Calculated properties

Formula & Space group & Theory & Result \\
\hline
molybdenum triselenide & Imma & HSE06 & DOS within ~0.4 eV of EF 0.528 states/eV per atom; maximum phonon frequency at Γ (simulation cell) 281.2 cm⁻¹ \\
Fe₃CoNi₂Zn₂N₂ & Fmmm & HSE06 & DOS within ~0.4 eV of EF 0.192 states/eV per atom; degree of spin polarisation around EF -33.59 %; largest atomic spin magnetic moment 2.923 μB \\